Computed values

* cubic AuScSr2O6 [Fm-3m]: MACE-MPA-0 (machine-learned potential) heat of formation -2.20 eV/atom
* orthorhombic CuGeTe [Pmn2_1]: HISS+SOC atomic volume 21.3 A^3/atom
* Sc2SeS2 [Pm]: DFT (r2SCAN) heat of formation -2.10 eV/atom
* anti-ThCr2Si2-type BiGd2O2, -0.5% axial strain in the [001] direction: hybrid DFT (HSE06) atomic volume 20.8 A^3/atom
* Na3Nb2BiO9 [P-3m1]: vdW-DF3-opt1 effective mass of electrons 0.37 m₀
* HfPtPdCu [I-4m2], +1.6% biaxial strain in the (001) plane: DFT (r2SCAN) unit-cell parameter a 4.050 Å, length of lattice vector c 7.597 Å, ρ_calc 14.49 g/cc, ⟨d_NN⟩ 2.776 Å, shortest Pt nearest-neighbour distance 2.776 Å, first-shell Pt bond distance (max.) 2.864 Å
* SrMg2P2 [P-3m1], +0.8% uniaxial strain along [0001]: hybrid DFT (HSE06) calculated energy gap 2.14 eV
* tetragonal ordered Mg0.5Zn0.5O [P-4m2], at p = 1.5 GPa: DFT-PBEsol (remark: without LO-TO splitting) highest-frequency Γ mode without LO–TO splitting 548 cm⁻¹